Calculations on La3Al5O12 garnet with an estimate of Ce³⁺'s light (r2SCAN+U ΔSCF and a learned potential's force constants, scaled to measurement) yield an estimated energy of Ce³⁺'s 5d-4f emission of 2.00 eV.
Calculations on Ca3Al2Si3O12 in Ia-3d with an estimate of Ce³⁺'s light (r2SCAN+U ΔSCF and a learned potential's force constants, scaled to measurement) yield an estimated energy of Ce³⁺'s 5d-4f emission of 2.47 eV.